HSE run on chalcopyrite ZnSiN₂, at 4.5 gigapascals finished: calculated Eg = 4.61 eV
GW (G0W0@PBEsol) run on tin oxide (Sn₂O₃) (No. 12), -2% (001) biaxial strain finished: calculated Eg = 2.11 eV
HSE run on barium palladium phosphide (BaPd₂P₂) (No. 123), in the CaPd₂P₂ lattice finished: calculated Eg = 0.00 eV
HSE run on MnFe2Pt (I4/mmm) (remark: not the ground state) finished: calculated Eg = 0.00 eV
B3LYP run on PbSnSSe (No. 10), under uniaxial strain of -1% in the [100] direction finished: calculated Eg = 0.34 eV
evGW0@r²SCAN run on GaAlNAs (No. 9) finished: calculated Eg = 2.17 eV
HSE run on Ba₄Se₃SI₄ (No. 5) finished: calculated Eg = 1.78 eV
HSE run on magnesium cadmium telluride (MgCd₃Te₄) (No. 160) finished: calculated Eg = 1.82 eV